Within DFT (PBEsol), PbMg₄Te₂Se₃ in Cm is found to have a static permittivity of 9.

Within SG4, BaHOCl in P63mc is found to have a static permittivity of 8.